Calculated properties

With r2SCAN, we obtain for CaY4Si3O13 in P63 a V/N of 12.2 Å³ per atom. With r2SCAN+rVV10, we obtain for Bi4Fe6O15 in R3m a heat of formation of -1.46 eV per atom. Calculations on Na₂Au₂Sn in Fdd2 with r2SCAN yield a V/N of 24.3 Å³ per atom. With r2SCAN, we obtain for Re₂CoRu in Pmm2 a heat of formation of -0.01 eV per atom. With r2SCAN, we obtain for CrNiRh in Cmmm a heat of formation of -0.05 eV per atom. Calculations on NiAs-type manganese selenide with PBE yield a ρ_calc of 5.65 g/cc and a cohesive energy of 3.49 eV per atom. Experimentally, MnSe (Fm-3m) has a cohesive energy of 680 kJ/mol (heats of formation). Experimentally, MnSe (cubic, Fm-3m) has a density of 5.45 g/cm³ (298 K). Calculations on RbC6F in P-3m1 with r2SCAN+rVV10 yield a V/N of 12.8 Å³ per atom. With r2SCAN, we obtain for CaLa₄Sb₄Te in I4/mmm a V/N of 34.9 Å³ per atom. Calculations on LiMgGaF₆ in P4₂nm with r2SCAN yield a heat of formation of -3.30 eV per atom. Calculations on Mo2ZnN in P63mc with r2SCAN yield a bulk modulus of 216 GPa. With r2SCAN+rVV10, we obtain for Na₂PbO(OH)₂ in P4/nmm a calculated E_g of 2.42 eV. Calculations on Te₆ICl₂ in Cm with r2SCAN+rVV10 yield a V/N of 33.6 Å³ per atom.